Simulation summary

HSE06 on r²SCAN geometries gives an In atom (bonded to 4 O at 2.01 to 2.12 Å) in low-density a-InGaZnO4 (ρ = 4.75 g/cm³) (pristine structure from quench run 6) (remark: such values missed their lab check, which had only other elements; a learned potential made the glass; the sign means little, as η is near 1) a nuclear quadrupole interaction constant C_Q(¹¹⁵In) of 308 MHz.